Formula, Space group, Case, Functional, max. displacement of host atoms [Å]
rhombohedral IrLi6KO6, R-3m, "neutral O self-interstitial (O_i), 28-atom cell", r²SCAN, 0.959
hexagonal Ta5C2N3, P-6m2, "neutral N self-interstitial (N_i), 40-atom cell", r²SCAN, 1.953